Within DFT-r2SCAN, N on O's site next to a vacancy of Y in cubic Y2O3 in Ia-3 (charge +1, C1 symmetry, local vibrational mode: the highest of 3 found about its light atoms) (remark: the defect has a further local mode, which wasn't calculated) is found to have a fraction of the mode's kinetic energy localized on the defect's N atom of 0.56, a fraction of the mode's kinetic energy on one O atom 1.36 Å from the defect N atom of 0.25, a fraction of the mode's kinetic energy on one O atom 1.38 Å from the defect N atom of 0.19 and a vibration angle of the defect's N atom from a ⟨111⟩ direction of 9 deg. Within DD-PBE0 on HSE06 geometries, F(O)–La(Hf) in HfO₂ in Pca2₁, no. 29 (charge +1, spin 1/2, on the O site with 3 Hf at a mean 2.10 Å, about C1 symmetry) (remark: a lower, rearranged state exists; the electron may be partly the host's own) is found to have a total net spin on fluorine atoms of 0.00 electrons, a total net spin on hafnium atoms of -0.02 electrons, a total net spin on lanthanum atoms of 0.03 electrons and a total net spin on oxygen atoms of 0.99 electrons.